Simulation summary

Y3InS6 (R3)
functional: r2SCAN
shear modulus: 26 GPa
Young's modulus: 71 GPa

Li4Ni3Ti3Sb2O16 (C2)
functional: r2SCAN+U
shear modulus: 65 GPa
Young's modulus: 165 GPa

KYTe2 (R-3m)
functional: r2SCAN+rVV10
shear modulus: 20 GPa
Young's modulus: 51 GPa

Ti6AuIn (Pm-3)
functional: r2SCAN
shear modulus: 72 GPa
Young's modulus: 181 GPa